formula & space group & case & functional & result \\
\hline
orthorhombic SnMoO$_4$ & Cmmm, orthorhombic & [010]–[100] shear strain: +2.4% & PBE & electronic DOS in a window of about ±0.4 eV centered on the Fermi energy 0.407 states/eV per atom; largest atomic spin magnetic moment 1.469 Bohr magnetons; strain energy 0.866 meV atom⁻¹; τ 0.947 GPa \\
tetragonal FeNb$_4$Si & P4/mcc, tetragonal & - & r²SCAN & electronic DOS in a window of about ±0.4 eV centered on the Fermi energy 0.955 states/eV per atom \\